First-principles data

CoNi2Cu in P-6m2, #187 | PBE | total magnetic moment per atom 0.72 μB per atom
Co2Si in Pnma, spins ferromagnetic | PBEsol | total magnetic moment per atom 0.16 μB per atom
NiAs-type FeSe, -1.5% equibiaxial strain in (0001) | revTPSS | total magnetic moment per atom 1.17 μB per atom
TmCo2Si2 in I4/mmm, #139 | PBE | total magnetic moment per atom 0.29 μB per atom